the Cu-Zn-Al compound Cu3ZnAl2 (space group Imma, #74) was studied in DFT-r2SCAN, where its near-Fermi-level density of states (DOS, window half-width ≈ 0.4 eV) equals 0.168 states/eV per atom.
Pd_Cu (site 2 of 2) in Sr-Cu compound SrCu (space group P63/mmc, #194) (1 in 16) was studied in HISS, where its near-Fermi-level density of states (DOS, window half-width ≈ 0.4 eV) equals 0.465 states/eV per atom.
Within DFT-PBEsol, the Fe-Ir compound FeIr4 (space group C2/m, #12) is found to have a near-Fermi-level density of states (DOS, window half-width ≈ 0.4 eV) of 0.969 states/eV per atom and a maximum site-projected spin moment of 2.379 Bohr magnetons.
Within DFT-r2SCAN, a neutral Se vacancy in In2Se (space group P63/mmc) (24-atom cell) is found to have a near-Fermi-level density of states (DOS, window half-width ≈ 0.4 eV) of 0.320 states/eV per atom.